Computed values

1. Al2NP (space group P3m1): PBE bulk modulus 111 GPa
2. Pb4SSe2Te (space group Pmmm): r²SCAN bulk modulus 52 GPa
3. Sn4C3Ge (space group P-43m): SevenNet-0 (machine-learned potential) bulk modulus 104 GPa
4. GaInO3 (space group R3): PET-MAD-S 1.6 (machine-learned potential) bulk modulus 160 GPa
5. Ni3Co3Fe2 (space group Fmmm): EAM (force field) bulk modulus 161 GPa
6. ordered Mg0.75Zn0.25O (space group R-3m): r2SCAN+rVV10 bulk modulus 176 GPa
7. InSc2N3 (space group P-3m1): PBEsol bulk modulus 199 GPa
8. LaAs3O9 (space group C2221): SevenNet-l3i5 (machine-learned potential) bulk modulus 50 GPa